Calculated properties

beta-Si$_{3}$N$_{4}$, silicon antisite on the nitrogen site adjacent to a magnesium-on-silicon substitution, charge -2, C1 but nearly Cs symmetry, local vibrational mode: the 3rd highest of 4 found about its light atoms, mostly of atoms other than the defect's Mg
functional: PBEsol at r2SCAN's lattice
remark: further local modes may be missing; may lie within the host's longitudinal optical band
ω$_{harm}$: 1160 cm^-1

YAuPb (F-43m)
functional: r2SCAN + Boltzmann transport with electron-phonon scattering
remark: this method missed its lab check; it has a gap, or nearly one, in some functional, so may be no metal; may not be converged
resistivity due to electron-phonon scattering at 295 K: 169 uOhm cm
phonon-limited electron mean free path at 295 K, calculated as ρλ divided by the phonon-limited resistivity: 71.0 nm

4H-SiC, zirconium-on-carbon substitution, site 2a, first coordination shell 4 × Si, average site–Si distance 1.89 Å
functional: DFT-r2SCAN
remark: the spin is unsure
μ_Zr in the PAW sphere at defect charge state q = +3: 0.28 Bohr magnetons
μ_Zr in the PAW sphere at defect charge state q = +1: 0.47 Bohr magnetons
μ_Zr in the PAW sphere at defect charge state q = -1: 0.43 Bohr magnetons

solid Al(PMe3)Cl3, 2 formula units per primitive cell of the P21/m molecular crystal
functional: rev-vdW-DF2
remark: this method missed its lab check on differences between like compounds
zero-point energy difference (gas − solid): -3.0 kJ/mol